Calculated properties

Calculations on the reaction HfCpCl3 → Hf(C5H5)Cl2* + Cl* (HfCpCl3 = trichloro(cyclopentadienyl)hafnium) at a full inhibitor layer of bis(dimethylamino)dimethylsilane (bound by SiMe2(NMe2)2 → SiC4H12N* + C2H6N*; 1.3 per nm²), less one molecule per cell, on bare W(110) (1.48 nm² cell) with rev-vdW-DF2//r2SCAN+rVV10 (remark: not checked against measurements) yield an adsorbed-product state energy with respect to the isolated reactants of -2.43 eV. With r2SCAN+rVV10, we obtain for the reaction Ru(EtCp)2 → C14H17Ru* + H* (by C-H scission; Ru(EtCp)2 = bis(ethylcyclopentadienyl)ruthenium) at a full inhibitor layer of butanal (bound by butanal → C4H7O* + ½ H2; 5.9 per nm²) on Mo (110), bare (1.54 nm² cell) (remark: not checked against measurements; the inhibitors move aside, over an unknown barrier) an adsorbed-product state energy with respect to the isolated reactants of 1.64 eV. Calculations on a shorted capacitor of polar (Pca21) Hf0.5Zr0.5O2 (001) between W(110) electrodes (8 cation planes thick, ordered alloy, bcc W strained to fit the film, abrupt single-domain model, polarization counted from cubic fluorite, with 1/2 H added for each outermost cation at its top interface, at the bottom electrode) with LDA on r2SCAN+rVV10 geometries (remark: the same calculation in r2SCAN+rVV10 missed its lab check; includes any change in the interface's bonding) yield a ferroelectric modulation of the electron barrier height (polarisation away from minus towards the electrode) of -0.26 eV. Calculations on interstitial O near the interface of amorphous HfO2 on amorphous In3GaZn2O8 (5.9 Å into the amorphous HfO2 from interface 1, bonded to 2 Hf + 1 O at charge +2, bonded to 3 Hf at charge -2) with HSE (remark: one site in one model; one charge is only metastable; this method missed its lab check) yield an E(+1/0) − E_V, with E_V of amorphous In3GaZn2O8 of -1.47 eV, an energy from the +1/0 transition level up to the amorphous In3GaZn2O8 CBM of 3.73 eV, an E(+1/0) − E_V, with E_V of amorphous HfO2 of -1.00 eV and an energy from the +1/0 transition level up to the amorphous HfO2 CBM of 6.55 eV. Calculations on a C atom (in a molecule with no bond to the surface; bonded to N and 3 C; one of 2 alike) of intact adsorbed SiH2(NHtBu)2 on SiO2 (amorphous, 4.1 surface OH per nm²) (coverage 0.69 per nm²) with r2SCAN+rVV10 (remark: one small patch, and a learned potential made the glass; the surface is metastable, as it has a lower form) yield a bond length d(C-N) of 1.48 Å, a shortest C–C bond length of 1.52 Å, a longest C-C bond distance of 1.53 Å and a vertical position with respect to the top non-H surface atom prior to adsorption of 0.2 Å. With binary-encounter-Bethe (BEB) theory on Hartree-Fock orbitals with an ωB97M-V threshold, we obtain for gaseous ZnBr (name: zinc monobromide) (remark: not checked against measurements) a total electron-impact ionization cross section at the peak of 7.36 Å² and an energy of the electron-impact ionisation cross-section maximum of 62 eV. Calculations on the reaction Ru(C2H5)Cp(CO)2* → RuCp(CO)2* + C2H5* on Ru(0001) with optB88-vdW//rev-vdW-DF2 (remark: this method puts whole depositions too far uphill) yield a ΔE of reaction with adsorbates at infinite separation of -1.01 eV. With DD-PBE0 on r2SCAN geometries, we obtain for an extra Ir atom in organosilicate glass (SiCOH) with two methyl groups to three Si (mean over cells' lowest sites) (remark: not checked against measurements; the glass is a bond-switching model) a charge-state transition level (+/0) referenced to the VBM of 5.09 eV and a charge-state transition level (0/−) referenced to the VBM of 6.25 eV.